Computed values

Ge2SbGaTe5 in P3m1, P3m1 order with 10% unlike pairs | rVV10 | density 5.947 g/cm³ | mean distance to the nearest neighbour 2.929 Å | lattice constant a 4.241 Å | lattice constant c 34.94 Å
ZrTiV2O8 in Cm | PBEsol | density 4.169 g/cm³ | mean distance to the nearest neighbour 1.844 Å | lattice constant a 12.43 Å | lattice constant b 3.774 Å | lattice constant c 6.559 Å | β of the conventional cell 107.3 °
Cs₂GeSe₃ in C2/m | r²SCAN | density 4.104 g/cm³ | mean distance to the nearest neighbour 2.766 Å | lattice constant a 14.42 Å | lattice constant b 7.491 Å | lattice constant c 10.47 Å | β of the conventional cell 124.5 ° [experiment: Cs2GeSe3 (monoclinic): density = 4.232 g/cm³ (single crystal, calculated from X-ray cell)]
Cr₄GaSe₈ in F-43m | PBEsol | density 6.437 g/cm³ | mean distance to the nearest neighbour 2.344 Å | lattice constant a 9.790 Å | mean distance from the Cr site to its 9 nearest neighbours 2.567 Å